[DFT (r2SCAN)] Pt4MoHfSi6 (space group Pm): cell parameter a = 5.529 Å, cell length b = 3.543 Å, unit cell dimension c = 9.403 Å
[hybrid DFT (HSE06)] Zn2Mg4S4TeSe (space group Cm) (remark: doubtful: it includes the strain energy of another functional's geometry): mixing energy relative to Mg2ZnS2Se and Mg2ZnS2Te in the Cmc21 structure = 4.214 meV atom⁻¹
[TM] In4PSb3 (space group R3m), neutral Sb vacancy (site 2 of 3), 32-atom cell, from the pure elements (remark: doubtful: it includes the strain energy of another functional's geometry): formation energy E_f = 2.15 eV
[vdW-DF] Mo2NbTa2S10 (space group Cm) (remark: doubtful: it includes the strain energy of another functional's geometry): E_f = -1.10 eV/atom
[DFT (r2SCAN)] Co2VMg (space group P4/mmm): cell parameter a = 2.893 Å, unit cell dimension c = 6.179 Å
[r2SCAN+SOC] Sn3Si5C3Ge5 (space group Pm), Bi substitutional on Ge (site 1 of 5), 1 in 10 (remark: doubtful: it includes the strain energy of another functional's geometry): energy of substitution = 2.15 eV
[DFT (r2SCAN)] Sc4Co2Cu (space group R-3m), (10-11) surface, 11.2 Å film: density of states N(E) averaged over approximately EF ± 0.2 eV = 0.766 states/eV per atom
[AK13] Ca6HfSe5S3 (space group Fmm2): harmonic mean of the directional hole effective masses = 0.826 m_0
[SevenNet-l3i5 (machine-learned potential)] RhGaO4 (space group I41md): min. optical phonon freq. at Γ (imag. as negative) = 91.11 1/cm
[DFT (PBEsol)] Ga2MnS2Se2 (space group C2), Si substitutional on Ga (site 1 of 2), 1 in 10: net spin magnetization integrated over the cell = 24 μB, largest local magnetic moment (spin contribution) = 4.014 μB
[GW (G₀W₀@r2SCAN)] ordered In0.25Ga0.75As (space group Pmm2): calculated widest band gap in the vicinity of the Fermi level = 1.070 eV, calculated energy gap between occupied and unoccupied states = 1.070 eV; vs experiment: In0.25Ga0.75As (alloy, F-43m): band gap = 1.18 eV (film, strained on GaAs, optical measurement)
[BEEF-vdW] ZnCuRh2Sc4 (space group R-3m), neutral Zn-site vacancy, 32-atom cell, from the pure elements (remark: doubtful: it includes the strain energy of another functional's geometry): formation energy E_f = 0.92 eV
[WC] alpha-cristobalite BeF2(001) surface, 6.6 Å film: electron affinity χ = 1.69 eV
[DFT (PBEsol)] ordered Sn0.125Ge0.625Si0.25 (space group Pm), neutral Si-site vacancy (site 2 of 2), 32-atom cell, from the pure elements: formation energy E_f = 1.41 eV
[DFT (PBEsol)] ordered W0.625Mo0.375(10-10) surface (space group R32), 4.1 Å film: density of states N(E) averaged over approximately EF ± 0.2 eV = 1.053 states/eV per atom
[r2SCAN+SOC] NbRu2Al (space group Fm-3m), Cd substituting for Al, 1 in 8: energy of substitution = 2.63 eV